{"compound": "orthorhombic titanium hafnium niobium oxide TiHf2NbO8", "space_group": "Pmmm, no. 47", "method": "DFT-LDA", "remark": "doubtful: the smearing may have much effect on the result", "net magnetic moment μ [μ_B/atom]": 0.00}
{"compound": "cubic vanadium nickel phosphide VNiP", "space_group": "F-43m, no. 216", "method": "DFT (PBE)", "net magnetic moment μ [μ_B/atom]": 0.59}
{"compound": "hexagonal CaVIn9 intermetallic", "space_group": "P63/mmc, no. 194", "method": "DFT (PBE)", "net magnetic moment μ [μ_B/atom]": 0.25}
{"compound": "CsCoCrF7", "space_group": "Cmcm", "method": "PBE+U", "net magnetic moment μ [μ_B/atom]": 0.00}
{"compound": "monoclinic titanium chromium nitride Ti5Cr2N7", "space_group": "C2/m, no. 12", "system": "C2/m atomic arrangement with 38% mixed pairs", "method": "revPBE", "net magnetic moment μ [μ_B/atom]": 0.20}
{"compound": "monoclinic tungsten titanium vanadium oxide WTiV2O8", "space_group": "C2/m, no. 12", "method": "DFT (PBE)", "net magnetic moment μ [μ_B/atom]": 0.31}
{"compound": "monoclinic magnesium cobalt tantalum oxide Mg2CoTa2O8", "space_group": "C2/c, no. 15", "method": "r2SCAN meta-GGA", "net magnetic moment μ [μ_B/atom]": 0.23}
{"compound": "hexagonal Cr3Fe3Bi2 intermetallic", "space_group": "P-6m2, no. 187", "method": "DFT (PBEsol)", "net magnetic moment μ [μ_B/atom]": 0.89}